Crystal	Symmetry	Case	Functional	Remark	²⁹Si Fermi contact term [MHz]	Axial spin-dipolar term b of the ²⁹Si A-tensor (A∥ = a_iso + 2b) [MHz]
4H-SiC	-	chlorine-on-carbon substitution, 4H polytype, charge 0, spin 1/2, on the hexagonal site of C, about Cs symmetry, nucleus: Si with 4 C at 1.88 to 1.91 Å and 1 Si at 2.64 Å, 2.64 Å from the atom with the most spin, mean of 2 alike	r2SCAN on HSE06 geometries	the isotropic part lacks core polarization	-19.2	-1.04
diamond cubic Si	-	tellurium–vacancy pair, charge -1, spin 1/2, about Cs symmetry, nucleus: Si with 4 Si at 2.36 to 2.37 Å, 6.15 Å from the atom with the most spin, mean of 2 alike	DD-PBE0 on HSE06 geometries	the isotropic part lacks core polarization	-8.89	-1.71
ZrSiO4	I41/amd, no. 141	missing zirconium atom, charge -3, spin 1/2, about Cs symmetry, nucleus: Si with 4 O at 1.58 to 1.66 Å, 3.24 Å from the atom with the most spin	PBEsol on HSE06 geometries	this charge is never the stable one; the state is in doubt; the isotropic part lacks core polarization	4.28	-0.17
beta-Si3N4	-	phosphorus-on-silicon substitution complexed with a carbon-on-silicon substitution, charge 0, spin 1/2, about C1 symmetry, nucleus: Si with 4 N at 1.72 to 1.74 Å, 2.52 Å from the atom with the most spin	HSE06	the isotropic part lacks core polarization	-70.9	-3.84